DFT results

DFT (PBEsol) run on NiAs-type IrSn, antimony on the iridium site (Sb_Ir), 8.33% Sb-doped finished: DOS within ~0.4 eV of EF = 0.506 states/eV per atom
DFT (PBEsol) run on Zr3Al2O in P4_132, chlorine on the oxygen site (Cl_O), 1 out of 4 finished: DOS within ~0.4 eV of EF = 0.477 states/eV per atom
DFT (r2SCAN) run on Ba6NO3F2 in C2/m, neutral vacant oxygen site (Va_O) (site 1 of 2), cell size N_atoms = 36 finished: mean outward displacement of first-shell atoms from the defect site = 0.102 Å, largest displacement magnitude among host-lattice atoms = 0.119 Å
hybrid DFT (HSE06) run on PdTl2Cl6 (1 1 1) surface in Fm-3m, film thickness 11.2 Å finished: mean nearest-neighbour distance = 2.546 Å, extent of the slab's atomic coordinates along the surface normal = 8.440 Å, min. internuclear distance = 2.307 Å
PBEsol+D3 run on high-pressure Ama2 lithium tetrahydroborate, Zn atom occupying a B lattice site, 1 in 8 finished: total magnetic moment per cell = 1 μ_B, maximum atom-resolved spin moment = 0.099 μ_B
HSE03 run on Ca2PbI6 in P-31m finished: computed largest energy gap near the Fermi level = 3.986 eV, computed gap between the highest occupied and lowest unoccupied levels = 3.986 eV
DFT (r2SCAN) run on MgCu2SiSSe3 in Cm finished: computed largest energy gap near the Fermi level = 1.472 eV, computed gap between the highest occupied and lowest unoccupied levels = 1.472 eV
HSE03 run on Ti5Al2CN2 in R-3m, neutral vacant titanium site (Va_Ti) (next to 3 N), cell size N_atoms = 40 finished: DOS within ~0.4 eV of EF = 0.345 states/eV per atom
BLYP run on tetragonal TlS in I4/mcm, (100) surface, 11.5 Å film finished: IP = 5.5 eV
DFT (r2SCAN) run on CoNi5 in P-6m2 finished: net magnetization = 0.9 μB/atom
DFT (PBEsol) run on HfPdAu2 in Pmmn, (001) surface, 10.0 Å film finished: DOS within ~0.2 eV of EF = 0.607 states/eV per atom
vdW-DF2 run on Fe2MnGeN (1 0 0) surface in I4/mcm, film thickness 7.7 Å (remark: not the ground state; doubtful: it includes the strain energy of another functional's geometry) finished: surface energy = 0.9 J/m^2
DFT (PBEsol) run on In3PAs2 in Cm, neutral In interstitial, 36-atom cell, from the pure elements (remark: doubtful) finished: defect formation energy = 1.7 eV
r²SCAN+rVV10 run on BaAg2O2 in I41/amd (remark: doubtful: it includes the strain energy of another functional's geometry) finished: ΔHf = -1.3 eV/atom
DFT (r2SCAN) run on CaHf3Pd12 in P4/mmm finished: DOS within ~0.4 eV of EF = 0.241 states/eV per atom
DFT (PBEsol) run on Zr4C2SbS (11-20) surface in P-6m2, film thickness 5.1 Å finished: computed E_gap = 0.0 eV